Simulation summary

| Compound | Space group | Case | Functional | Result |
|---|---|---|---|---|
| GaAlN2 | P4/mmm, No. 123 | biaxial ε_∥ = -2.4%, (001) plane | PBE+D3 | strain energy per atom 14.82 meV per atom; ⟨σ_∥⟩ (tension positive) -11.56 GPa |
| sphalerite-type cadmium telluride | - | biaxial ε_∥ = +3%, (001) plane | DFT-PBEsol | strain energy per atom 6.871 meV per atom; ⟨σ_∥⟩ (tension positive) 1.108 GPa |
| B3 beryllium telluride | - | biaxial ε_∥ = +2.4%, (110) plane | DFT-PBEsol | strain energy per atom 9.803 meV per atom; ⟨σ_∥⟩ (tension positive) 3.060 GPa |
| ZnGeN2 | R-3m | -1.2% biaxial strain in the (0001) plane | DFT-PBE | strain energy per atom 4.132 meV per atom; ⟨σ_∥⟩ (tension positive) -5.978 GPa |
| InAlN2 | R-3m, No. 166 | shear strain of +2.25% between the [1-100] and [0001] directions | PET-OMAD-S (machine-learned potential) | strain energy per atom 1.961 meV per atom; tangential stress 2.693 GPa |
| wurtzite zinc(II) oxide | - | under uniaxial strain of +2.25% in the [0001] direction | Tersoff (force field) | strain energy per atom 2.807 meV per atom; uniaxial tensile stress (negative in compression) 3.488 GPa |
| BeZnSeTe | P3m1, No. 156 | biaxial ε_∥ = -1.5%, (0001) plane | optB86b-vdW+U | strain energy per atom 4.350 meV per atom; ⟨σ_∥⟩ (tension positive) -2.099 GPa |
| rock-salt TiC | Fm-3m | -1.5% uniaxial strain along [111] | PET-MAD-S 1.6 (machine-learned potential) | strain energy per atom 3.003 meV per atom; uniaxial tensile stress (negative in compression) -6.163 GPa |
| zinc blende indium(III) phosphide | - | under uniaxial strain of +0.75% in the [001] direction | PET-MAD-S 1.6 (machine-learned potential) | strain energy per atom 0.276 meV per atom; uniaxial tensile stress (negative in compression) 0.425 GPa |
| AlB2-type yttrium diboride | - | biaxial ε_∥ = +0.75%, (10-10) plane | PET-MAD-S 1.6 (machine-learned potential) | strain energy per atom 1.563 meV per atom; ⟨σ_∥⟩ (tension positive) 2.651 GPa |
| diyttrium carbide (Y2C) | R-3m, No. 166 | under uniaxial strain of -1.5% in the [0001] direction | PET-OMat-S (machine-learned potential) | strain energy per atom 1.266 meV per atom; uniaxial tensile stress (negative in compression) -1.257 GPa |
| rock salt hafnium monocarbide | Fm-3m, No. 225 | biaxial ε_∥ = +1%, (110) plane | PET-OMat-S (machine-learned potential) | strain energy per atom 3.793 meV per atom; ⟨σ_∥⟩ (tension positive) 4.859 GPa |